Computed values

According to r²SCAN, a neutral V_S center in BeAg2SiS4 in Pc, No. 7 has a total magnetic moment change ΔM upon vacancy formation of 0.00 μ_B. At the HSE level, a neutral V_S center in CdCu2SiS4 in Pmn2_1, No. 31 shows a total magnetic moment change ΔM upon vacancy formation of 0.00 μ_B. At the r2SCAN+rVV10 level, a neutral Sb vacancy in Ge3SbTe6 in P21/m shows a total magnetic moment change ΔM upon vacancy formation of 0.00 μ_B. At the r²SCAN level, a neutral O vacancy in CuNi2O4 in P-1 shows a total magnetic moment change ΔM upon vacancy formation of 1.96 μ_B.